We ran DFT (LDA) on Bi<sub>5</sub>SbAs<sub>6</sub> (space group Cm) and found that its average DOS within approximately ±0.4 eV of the Fermi level is 0.201 states/eV per atom.
When WPtSi (space group Pnma) is calculated with PBE+rVV10L, the average DOS within approximately ±0.4 eV of the Fermi level is 0.551 states/eV per atom.